DFT results

Q: What does r2SCAN give for CsRbKCu₃AsP in No. 160 (2 + 2 superlattice)?
A: The E_f is -0.35 eV atom⁻¹.